First-principles data

Q: What does rSCAN give for rubidium iodate [Pmn21] (remark: doubtful: it includes the strain energy of another functional's geometry)?
A: The enthalpy of formation is -1.10 eV per atom.

Q: What does GGA-PBEsol give for BaCaCoWO6 [F-43m]?
A: The enthalpy of formation is -2.35 eV per atom.

Task: estimate the r2SCAN meta-GGA result for Pd2Au7 [P-31m].
Answer: enthalpy of formation -0.06 eV per atom

Q: What does GGA-PBEsol give for BeZn3Se4 [R3m]?
A: The enthalpy of formation is -0.67 eV per atom.

Q: What does SOGGA give for YTiIr2Al [I-4m2]?
A: The enthalpy of formation is -0.79 eV per atom.

Q: What does rev-vdW-DF2 give for Ba5Pb3O8 [I4mm]?
A: The enthalpy of formation is -2.16 eV per atom.

Task: estimate the r2SCAN meta-GGA result for La3RhZn3Ge2 [P-62m].
Answer: enthalpy of formation -0.74 eV per atom

Task: estimate the r²SCAN-L result for Y3PtAl3Ge2 [P-62m] (remark: doubtful: it includes the strain energy of another functional's geometry).
Answer: enthalpy of formation -0.92 eV per atom

Task: estimate the MACE-MPA-0 (machine-learned potential) result for Nb3V2N5 [Cm].
Answer: enthalpy of formation -0.95 eV per atom

Task: estimate the PET-OMAD-S+D3(BJ) (machine-learned potential) result for Al2NP [Pmc21].
Answer: enthalpy of formation -0.86 eV per atom

Task: estimate the HSE06 hybrid DFT result for BaMgAg2In2 [P-3m1].
Answer: enthalpy of formation -0.31 eV per atom

Task: estimate the HSE06 hybrid DFT result for K2PdCd2Cl8 [C2/m].
Answer: enthalpy of formation -1.34 eV per atom

Q: What does vdW-DF2 give for a 2D slab of TaWReS6 [Cm] (layer number N = 1)?
A: The enthalpy of formation is -0.84 eV per atom.

Task: estimate the GAM result for SrSiV2O8 [P-3].
Answer: enthalpy of formation -2.26 eV per atom

Q: What does MACE-MPA-0 (machine-learned potential) give for YScFe2CGe2 [Cm]?
A: The enthalpy of formation is -0.59 eV per atom.

Q: What does SCAN+rVV10 give for indium(III) tungstate [Pbcn] (remark: doubtful: it includes the strain energy of another functional's geometry)?
A: The enthalpy of formation is -2.14 eV per atom.

Q: What does r²SCAN+rVV10 give for Na4UO5 [I4/m]?
A: The enthalpy of formation is -2.55 eV per atom.
Measurements on Na4UO5 (I4/m) find a formation enthalpy of -2457 kJ/mol (298.15 K, solution calorimetry).

Task: estimate the MACE-MPA-0 (machine-learned potential) result for AlGeTe3 [Cmc21] (remark: doubtful: it includes the strain energy of another functional's geometry).
Answer: enthalpy of formation -0.22 eV per atom

Task: estimate the SevenNet-0 (machine-learned potential) result for Ca3Ag2Zn7 [R-3m].
Answer: enthalpy of formation -0.27 eV per atom

Task: estimate the HSE06 hybrid DFT result for CoGeTe [Pbca].
Answer: enthalpy of formation -0.14 eV per atom

Task: estimate the r²SCAN+D3(BJ) result for PtCd2Ag2 [Cm].
Answer: enthalpy of formation -0.17 eV per atom

Q: What does PET-OMat-S (machine-learned potential) give for TiTe5 [Cmcm] (remark: doubtful: it includes the strain energy of another functional's geometry)?
A: The enthalpy of formation is -0.35 eV per atom.

Task: estimate the r2SCAN meta-GGA result for Cs2AgCuO4 [Amm2].
Answer: enthalpy of formation -0.95 eV per atom

Task: estimate the HSE06 hybrid DFT result for Zr5Ag [P4/mmm] (remark: doubtful: it includes the strain energy of another functional's geometry).
Answer: enthalpy of formation 0.00 eV per atom